First-principles data

LDA on r2SCAN+rVV10 geometries gives a freestanding HfO2 membrane with (-101) faces and 8 cation layers, derived from the monoclinic P21/c polymorph (surface loading of 3 NH3 for every 35 Å² of each face) (remark: not checked against measurements) a γ_surf (mean of both faces, relative to the crystal and free NH3 at 0 K) of 0.0 J m⁻², a relative energy (references: bulk monoclinic P21/c and free NH3, 0 K) of -6.3 meV per cation and a ΔE_ads per NH3 vs. the bare slab (exothermic if negative) of -1.253 eV.